| crystal | system | functional | remark | result |
|---|---|---|---|---|
| substitutional iridium on an niobium site in a-NbN | unweighted average over sites | DFT (r2SCAN) | not checked against measurements; a learned potential made the glass | substitution energy relative to bulk Ir and bulk Nb 2.55 eV |
| gaseous AlH2Ph | - | PBE0-D3(BJ) | - | molecular dipole moment 1.06 D; HOMO eigenvalue -7.41 eV; calculated HOMO-LUMO energy gap 5.74 eV; ZPE 272.8 kJ/mol; standard molar entropy S°_m(298 K) 338 J/(mol K); strongest infrared absorption peak, harmonic wavenumber 1912 cm⁻¹ |
| decomposition of surface-bound cyclo[CH(SiH3)CHCHCHCH] to surface cyclopentadienyl and surface SiH3 on TaSi2(10-12) terminated by Si | - | harmonic transition-state theory on r2SCAN+rVV10//rev-vdW-DF2 | the same calculation in rev-vdW-DF2 missed its lab check on barriers | lg(k_rev/s⁻¹) at 300 °C, site-normalised, unit coverages 4.7; log10 γ at 300 °C, γ = reaction probability per gas-surface collision 0.0 |
| NH2/NH-terminated a-Si3N4 (4.3 NH2 nm⁻², 4.3 NH nm⁻²) | surface Si atom (bonded to 3 N, and to F of the adsorbate; 1.8 Å below the adsorbate-free surface's top heavy atom; Si-N 1.68 to 1.72 Å, Si-adsorbate F 1.61 Å) beside reacted F2 (split into 2 × F (on Si)), adsorbed at an areal density of 0.86/nm² | r2SCAN ΔSCF on r2SCAN+rVV10 geometries | its lab check passed, but had no case like this; one small patch, and a learned potential made the glass; the surface is metastable, as it has a lower form; other products may be lower | Si 2p3/2 binding energy (referenced to the vacuum level of the adsorbate-free surface, calibrated to one measured line) 105.49 eV; EB(Si 2p3/2) − EB(substrate Si 2p3/2) 0.26 eV; Si 2p3/2 CLS in the initial-state approximation, relative to the substrate peak -0.12 eV; Si 2p3/2 XPS shift due to final-state effects, measured from the substrate's own peak 0.38 eV |
| CN on HfN(100) with mixed Hf/N termination | slab area 1.03 × 10⁻¹⁴ cm² per cell | rev-vdW-DF2 | - | work function at a coverage of 8.8 per nm² 6.87 eV; Bader net charge per adsorbed species (mean) at 8.8/nm² -0.66 e; work function at a coverage of 11.7 per nm² 7.64 eV; Bader net charge per adsorbed species (mean) at 11.7/nm² -0.63 e |
| gaseous CrOBr2 | name: dibromooxochromium | r2SCAN-D4//ωB97X-D3(BJ) | the singlet is spin-contaminated, so the true gap is probably about twice this | relative electronic energy of the singlet (triplet = 0) 0.28 eV |
| hydroxylated monoclinic HfO2(-111), with 2.3 terminal OH and 2.3 bridging OH per nm² | C atom (in C2F3O2; bonded to 2 O and C) of reacted CF3COOH (split into C2F3O2 (on Hf) and H (on O)), coverage 0.76 per nm² | r2SCAN ΔSCF on r2SCAN+rVV10 geometries | not checked against measurements; other products may be lower | initial-state C 1s CLS vs. C with 2 O and one C as nearest neighbors in CF3COOH vapor -0.09 eV |
| Si4O5N2 with an amorphous structure | reaction Si-N + NH3 → Si-NH2 + H-N of one molecule with one Si-N bond, mean value for 3 representative bonds | r2SCAN+rVV10 | barely checked against measurements; a learned potential made the glass; probably about 0.2 eV too low, to judge by coupled cluster on molecules; at some sites the attacked bond doesn't fully break; at some sites a higher saddle may lie on the way | E(TS) − E(free molecule) − E(empty glass) 2.21 eV |